an SnS-type monolayer of SnSiS2 (Si and S above, Sn and S below), in a form with no polar shift, on its own relaxed lattice / LDA (remark: not checked against measurements; the gap closes away from the polar form, so it's sensitive to the k-mesh) / energy difference ΔE relative to the polar phase: 140.76 meV per 4-atom cell
scission of surface-bound Ti(CH2)(CH3) into surface-bound Ti(CH3) and CH2 on the Si/Ti termination of Ti5Si3(0001) / harmonic transition-state theory on r2SCAN+rVV10//rev-vdW-DF2 (remark: the same calculation in rev-vdW-DF2 missed its lab check on barriers; run without spin, with rev-vdW-DF2's change with spin added; the program warned about an electronic state) / log10 of the forward rate constant in s⁻¹ at 200 °C: 12.4 / log10 of the forward rate constant in s⁻¹ at 300 °C: 12.5 / log10 of the forward rate constant in s⁻¹ at 400 °C: 12.6 / lg(k_rev/s⁻¹) at 300 °C, site-normalised, unit coverages: 9.5
bixbyite scandium oxide, Mo interstitial defect (Mo_i), in the growth that favours it most, with chemical potentials relative to the elements of 0 eV for Mo / r2SCAN with HSE06 band edges (remark: a lower state may be missing; not checked against measurements) / defect formation energy at the valence band maximum (q = +2): -1.89 eV / defect formation energy at the valence band maximum (q = +1): 0.99 eV / defect formation energy at the valence band maximum (q = 0): 5.10 eV
atom of carbon bound to the silicon-terminated (10-12) face of TaSi2 already covered with 5.9 oxygen atoms per square nanometer, 1.53 nm² cell / rev-vdW-DF2 (remark: the surface itself rearranges) / shortest adsorbate-to-substrate C–Si bond distance: 1.82 Å / shortest adsorbate-to-substrate C–Ta bond distance: 2.34 Å
initially bare TiN(100), after 5.6 exchanges per nm² of N for O, one impact of a neutral 25 eV Ar atom, incident along the normal, on a line that passes 1.02 Å from O at the top and 1.35 Å from Ti 0.2 Å below the top, slab at 0 K, depths below the host's highest atom, negative above it / r2SCAN molecular dynamics (remark: one trajectory, not a mean) / projectile depth d(t = 38.5 fs): -0.50 Å / projectile depth d(t = 75.9 fs): -0.37 Å / projectile depth d(t = 126.4 fs): -1.50 Å / projectile depth d(t = 157.3 fs): -2.74 Å / projectile depth d(t = 171.3 fs): -3.35 Å / projectile depth d(t = 199.4 fs): -4.56 Å
otherwise bare anatase TiO2(101) slab carrying 7.8 adsorbed HCl per nm², reaction HCl(g) → HCl(surface, split or whole), 1.16 nm² cell / r2SCAN+rVV10 (remark: not checked against measurements; a rebuilt layer, which a real surface needn't reach) / ΔEr averaged over coverage from 0 to this value: -0.98 eV / avg. reaction energy, initial coverage 5.2 nm⁻², final coverage as stated: -0.38 eV
Ta2AlC (P63/mmc), Pt on Al's site / r²SCAN / atomic magnetic moment of platinum: 0 μB / relaxation volume ΔV_rel: 2.1 Å^3 / shortest platinum-aluminum distance: 2.78 Å / shortest platinum-tantalum distance: 2.83 Å
protonolysis reaction MoCl2F4(g) + HCl(g) → MoCl3F3(g) + HF(g) / CCSD(T)//ωB97X-D3(BJ) (remark: the same calculation in ωB97M-V missed its lab check on activation energies; its basis overbinds saddles with such heavy atoms, so the barrier is probably too low) / enthalpy of activation at 298 K (singlet pathway, from separated reactants): 84.6 kJ/mol
H/Nb(110) with 4.3 H atoms nm⁻² adsorbed on the originally clean surface, 0.92 nm² cell / r2SCAN+rVV10 (remark: this method missed its lab check on level shifts) / work function: 4.55 eV / Φ(modified) − Φ(unmodified): -0.14 eV
aqueous cleavage of the Si-N bond of Si(OSi(OH)3)(OH)2-NHSiH3 (a cluster model of nitride with silica on it) by H2F3⁻, 3 further explicit waters, etchant at 1 mol/L, associative path / ωB97M-V/SMD//B3LYP-D4 (remark: this method missed its lab check; ωB97M-V's Si-N barriers are far below those from measured etch rates) / in vacuo electronic energy contribution to the free energy of activation at 25 °C: -120.6 kJ/mol / ΔΔG‡_solv (continuum model, 25 °C): 61.1 kJ/mol / zero-point energy contribution to the Gibbs free energy of activation at 25 °C: 26.2 kJ/mol / thermal enthalpy component of the free energy barrier at 25 °C: -7.5 kJ/mol / contribution of the entropy of activation to ΔG‡ at 25 °C (−TΔS‡): 74.7 kJ/mol
Ge(SiH3)2(OH)-GeH3 SiGe cluster model with its Ge-Ge bond oxidized by peroxyacetic acid in aqueous solution, 3 further explicit waters, etchant at 1 mol/L, one-step oxidation / r2SCAN-D4/SMD//B3LYP-D4 (remark: this method missed its lab check; the change with temperature is unreliable; another saddle is lower in this method; ωB97M-V's barriers for Ge and SiGe are far above those from measured etch rates) / per-bond log10 TST rate (rate in s⁻¹) for 1 M etchant at T = 80 °C: -1.0
reaction 2 Ni(iPr-amd)2(g) + 4 [Al(CH3)2Cl]2(g) → Ni2Al3(s) + 4 Al(iPr-amd)Cl2(g) + Al(CH3)3(g) + 13 CH3(g), iPr-amd: N,N'-diisopropylacetamidinate / r2SCAN+rVV10//rev-vdW-DF2 (remark: this method missed its lab check, putting depositions too far uphill) / reaction energy without zero-point or thermal corrections: 14.86 eV / reaction Gibbs energy at 200 °C with all gaseous species at partial pressures of 1 bar: 5.17 eV / reaction Gibbs energy at 300 °C with all gaseous species at partial pressures of 1 bar: 3.44 eV / reaction Gibbs energy at 400 °C with all gaseous species at partial pressures of 1 bar: 1.72 eV
β-ZrF4(100) with one ZrF4 adunit, reaction Zr(CH3COO)3* + F* → ZrF(CH3COO)3(g) at the added Zr atom (originally bonded to 6 F), 1.54 nm² cell / RPBE//r2SCAN+rVV10 (remark: not checked against measurements; crowded by its periodic images) / desorption energy of the etching product: 0.14 eV
N2H4 adsorbed on Ir(211) precovered with 1.6 (Cp) per nm², 1.82 nm² cell / rev-vdW-DF2 / shortest adsorbate-to-substrate N–Ir bond distance: 2.16 Å / largest N-H bond length inside the adsorbate: 1.04 Å / intramolecular N–N bond length of the adsorbed species: 1.47 Å
In2O3 in the amorphous phase, O atom (bonded to 3 In; 3.23 Å from the defect) at an O vacancy with one H 2.6 Å away (charge -1; as H on metal; the missing O was bonded to 4 In; the metals nearest to the vacant site are In at 1.8 Å, In at 2.1 Å, In at 2.3 Å, In at 3.0 Å and In at 3.9 Å) / r²SCAN (remark: not checked against measurements; a learned potential made the glass; it may ionize in a larger cell; metals trap two of the electrons, and in HSE06 such forms are almost never as stable as charge +1; without the cell's charged background, about 0.2 eV higher per unit of positive charge; with the core hole its sign may differ) / initial-state O 1s core-level binding energy shift relative to the O average in the defect-free film: -0.69 eV / initial-state contribution to the O 1s binding energy shift, referenced to the same atom with no defect present: -0.05 eV
Si dangling bond (backed by three C) with added SH near the interface of Al2O3 on 4H-SiC(0001), 0.9 Å into the 4H-SiC from interface 1, the Si face, (0001), of 4H-SiC against Al2O3 / r²SCAN (remark: one site in one model; a metastable level in HSE06; a lower structure may be missing; the passivant also bonds to other atoms; the passivant doesn't stay bonded at the defect; the defect moves or rebonds away from this site; a nearby site is lower; a lower state of another sort isn't counted; its depth differs with its charge; the same calculation in HSE06 missed its lab check) / thermodynamic charge-state transition energy (+1/0) measured from the valence band top of 4H-SiC: 0.22 eV
cyclo[CH(SiH3)CHCHCHCH] species on mixed Ni/Si-terminated NiSi(010) (indexed in the b < a < c cell) / detailed balance with unit sticking on optB88-vdW//rev-vdW-DF2 (remark: the same calculation in rev-vdW-DF2 missed its lab check on binding energies) / log10 k_des(200 °C) in s⁻¹: -5.9 / log10 k_des(300 °C) in s⁻¹: -1.3 / log10 k_des(400 °C) in s⁻¹: 1.9
In vacancy close to the In0.5Ga0.5As(110)/Al2O3 interface, 2.6 Å into the In0.5Ga0.5As from interface 2, the lower (110) face of In0.5Ga0.5As against Al2O3, at a site bonded to 4 As / TASK (remark: one site in one model; one charge is only metastable; the defect moves or rebonds away from this site; the same calculation in HSE06 missed its lab check) / thermodynamic charge transition level ε(+2/+1) referenced to the In0.5Ga0.5As valence band maximum: -0.52 eV
α-quartz SiO2(0001) with a surface concentration of geminal silanols of 9.7 × 10¹⁴ cm⁻², ordered monolayer of the aminosilane C15H36N2Si (O-H* + R-SiMe2(NMe2) → O-SiMe2R* + HNMe2, R = 11-aminoundecyl), 1.95 molecules per nm², 2 per cell / r2SCAN+rVV10 on rev-vdW-DF2 geometries (remark: not checked against measurements) / SAM formation energy per molecule vs the unfunctionalized surface and gas-phase precursor (negative if exothermic): -1.31 eV
indium antimonide-I, Li on the In site (Li_In) / HSE06 + a hydrogenic model with r2SCAN's band mass (remark: an unsure finite-size correction; spin-orbit coupling matters here, and is left out; this method missed its lab check) / acceptor level (-/0) above Ev: 0.02 eV / acceptor level (-/0) below Ec: 0.35 eV / double acceptor level (2-/-) above Ev: 0.07 eV / double acceptor level (2-/-) below Ec: 0.30 eV
reaction Hf(CH3)2Cp2(g) + 3 H2(g) + 2 SiH4(g) → HfSi2(s) + 9/2 C2H4(g) + 3 CH4(g) / rev-vdW-DF2 (remark: this method missed its lab check, putting depositions too far uphill) / reaction energy without zero-point or thermal corrections: -2.48 eV / reaction Gibbs energy at 200 °C with all gaseous species at partial pressures of 1 bar: -3.02 eV / reaction Gibbs energy at 300 °C with all gaseous species at partial pressures of 1 bar: -3.31 eV / reaction Gibbs energy at 400 °C with all gaseous species at partial pressures of 1 bar: -3.58 eV
Ti_Si substitutional defect at the (114) symmetric [1-10]-tilt grain boundary in C11b MoSi2, one solute atom per 0.81 nm² / GGA-PBEsol (remark: not checked against measurements; the fracture surfaces are metastable) / Rice-Wang change in work of separation per solute atom, solute at its most stable site on either fracture surface (negative if embrittling): 0.42 eV
a 6-atom Nb cluster on Pt(111), lowest form found, unreacted with the surface / GGA-PBEsol (remark: the same calculation in r2SCAN+rVV10 missed its lab check) / cluster binding energy per atom vs. separated adatoms on the surface (positive = bound): -0.32 eV / energy to remove one atom from the cluster as an isolated adatom: -0.38 eV / E_f/atom, referenced to the bulk metal: 0.39 eV / energy required to break up into separate 4- and 2-atom clusters on the surface: 0.13 eV / energy required to break up into separate 3- and 3-atom clusters on the surface: 0.24 eV
cubic indium phosphide (F-43m, cubic), Mg on the In site (Mg_In), in its lowest form at each charge / HSE / triply degenerate eigenvalue of the elastic dipole tensor (q = -1, EF = Ev, > 0 for dilatation of the crystal): -1.2 eV
cubic gallium arsenide, Ta on the Ga site (Ta_Ga), net spin 0 μB at charge +2 and 1 μB at charge +1 / r2SCAN + one-dimensional multiphonon theory with HSE06 coupling (remark: other routes probably dominate; such values missed their lab check badly, and real capture can be far faster) / direct MPE hole capture cross section at 300 K (initial charge +1): 3.1e-19 cm²
*CH2CHCO + *O → *CHCHCO + *OH on Ni(111) / optB88-vdW//rev-vdW-DF2 (remark: the same calculation in rev-vdW-DF2 missed its lab check) / activation energy relative to the separately adsorbed reactants: 1.23 eV
otherwise clean InAs(001)-β2(2×4), reaction CH3* → CH3(g) (desorption of a radical) at a surface As atom, a neighbouring As bears nothing, the dimer is a top one, 2.96 nm² cell / RPBE//r2SCAN+rVV10 (remark: not checked against measurements) / desorption energy: 1.29 eV
Ge(111) covered by 1 ML H (one per top Ge atom), etch step (*Ge)SiI3 + I(g) → *Ge• + SiI4(g) (I• breaking the last Si-Ge back bond, from the Si side), 1.25 nm² cell / r2SCAN+rVV10 (remark: this method missed its lab check on barriers; a barrierless path may exist; semilocal DFT tends to lower or remove radicals' barriers; without the halogen atom's spin-orbit coupling) / transition state energy with respect to the separated reactants: 0.14 eV
low-density non-crystalline InGaZnO4 (mass density 5.24 g/cm³), Ga atom (bonded to 4 O; 3.54 Å from the defect) at an O vacancy holding one H (charge -1; as H on metal; the missing O was bonded to 2 In and 1 Zn; nearest metals In at 1.5 Å, In at 1.8 Å, Zn at 2.1 Å, Ga at 3.3 Å and Zn at 3.5 Å) / HSE06 on r2SCAN geometries (remark: such values missed their lab check; a learned potential made the glass; it may ionize in a larger cell; metals trap two of the electrons, and in HSE06 such forms are almost never as stable as charge +1) / gallium-71 quadrupolar coupling C_Q: -22.3 MHz
Si2N2O/Si(001) stack, N atom (bonded to 3 Si at 1.69 to 1.83 Å; 3.5 Å from the defect's centre; 0.3 Å into the Si from the interface) at an N vacancy (charge +1; 3.2 Å into the amorphous Si2N2O from the interface) in a stack / HSE06 ΔSCF (remark: atoms' shifts narrowly missed their lab check; one small model of the interface; includes this model's interface dipole) / N 1s CLS vs. mean BE inside defect-free a-Si2N2O: 0.67 eV
W on Ni's site in amorphous Ni50Zr50, mean over sites / RPBE on r2SCAN geometries (remark: the same calculation in r2SCAN missed its lab check; a learned potential made the glass; only 1 site gave a value; sites were chosen for an easy hop of the host's atom) / ΔQ relative to Ni self-diffusion (ΔEm − Eb, vacancy mechanism, Eb > 0 for attraction): 0.27 eV
aqueous oxidation of the Si-Si bond of Si(BH3⁻)(SiH3)(OH)-SiH3 (a cluster model of silicon with boron) by peracetic acid, 3 further explicit waters, etchant at 1 mol/L, one-step oxidation / PBE0-D3(BJ)/SMD//B3LYP-D4 (remark: this method missed its lab check; the change with temperature is unreliable) / per-bond log10 TST rate (rate in s⁻¹) for 1 M etchant at T = 80 °C: -1.2